Formula	Symmetry	Functional	Remark	Alloy formation enthalpy from the Pnma parent compounds LaLuO$_3$ and YLuO$_3$ [meV/atom]
LaYLu$_2$O$_6$	Pmn2$_1$, orthorhombic	HSE	doubtful: it includes the strain energy of another functional's geometry	4.025